r2SCAN+rVV10 predicts that Si₂Cl₆ on the fluorinated (111) surface of bixbyite Y₂O₃ carrying 3.1 bridging F atoms per nm² (associative (non-dissociative) adsorption at 0.52 nm⁻²) (remark: at best metastable, as a reacted form is lower in r2SCAN+rVV10) has a length of the shortest adsorbate-to-surface Cl-Y bond of 2.79 Å, a length of the shortest adsorbate-to-surface Si-O bond of 1.64 Å, a largest Si-Cl bond length change, adsorbed minus free molecule of 0.277 Å and a largest Δd(Si-Si) on adsorption of 0.092 Å.